formula & space group & theory & computed band gap [eV] \\
\hline
K₂Cd(SeCN)₄·2H₂O & #15 & HSE06 & 4.0 \\
Cs₃NbH₈ & #8 & HSE06 & 3.6 \\
Cu₃Se₂F₂ & #14 & HSE06 & 0.7 \\
K₅AgSb₂ & #166 & HSE06 & 1.4 \\
TlAg₃S₂ & #60 & HSE06 & 1.4 \\
K₂Li₄UO₆ & #164 & HSE06 & 4.0 \\
K₃InBr₄ & #139 & HSE06 & 3.0 \\
Fr₂CuCrS₄ & #70 & HSE06 & 0.8 \\
Rb5NbS4F2 & Amm2 & HSE06 & 3.6 \\
MnGa2Cl8 & Pc & HSE06 & 5.2 \\
Mn₂H₂I₇ & #1 & HSE06 & 0.2 \\
La3SeS2 & P-3m1 & r2SCAN+rVV10 & 0.0 \\
RbLi₂Be₂H₇ & #62 & r2SCAN & 4.7 \\
MgAg₃Zn₂ & #65 & r2SCAN & 0.0 \\
CaPd₅In₂ & #139 & r2SCAN & 0.0 \\
In₄Bi & #12 & r2SCAN+rVV10 & 0.0 \\
BiCrS₂ & #13 & HSE06 & 0.0 \\
Na₃Sc₂InS₆ & #12 & HSE06 & 2.8 \\
CaLaCuSe₃ & #62 & HSE06 & 1.7 \\
Ca2Ni6BP & R-3m & r2SCAN & 0.0 \\
RaWN₃ & #12 & HSE06 & 2.1 \\
NiCoFeO₄ & #74 & HSE06 & 2.5 \\
Ba6Sb2AsN & P21/c & HSE06 & 1.4 \\
TiTa₆Ru₅ & #65 & r2SCAN & 0.0 \\
Na₂CaCeSe₄ & #10 & r2SCAN+rVV10 & 1.0 \\
K2Cu3CoF12 & P-1 & HSE06 & 1.3 \\
Co₂CuSi₂ & #127 & r2SCAN & 0.0 \\
yttrium dititanate & #36 & HSE06 & 5.0 \\
Na₃PO₄·3H₂O & #146 & HSE06 & 6.6 \\
SrSc₂In₉ & #123 & r2SCAN & 0.0 \\
YbTcSi₂O₇ & #5 & HSE06 & 1.0 \\
BaGa2As2O7 & R32 & HSE06 & 5.4 \\